Calculated properties

ordered ScIn0.5Ga0.5S3 in Cm | PBEsol | mass density 3.676 g cm⁻³ | mean nearest-neighbour (NN) spacing 2.396 angstrom | length of lattice vector a 13.09 angstrom | lattice parameter b 3.747 angstrom | unit-cell edge length c 9.031 angstrom | lattice angle β of the conventional cell 107.7 degrees
LiHAs2O6 in R32 | PBE+D3(BJ) | mass density 5.145 g cm⁻³ | mean nearest-neighbour (NN) spacing 1.688 angstrom | length of lattice vector a 4.703 angstrom | unit-cell edge length c 12.83 angstrom